First-principles data

Within an independent-particle absorption spectrum (r2SCAN+rVV10, shifted to HSE06's gap), cubic CsSrH₃ [Pm3̄m] (gap: HSE06, wavelength: 589, thickness: 500) is found to have an Abbe number of 19.1.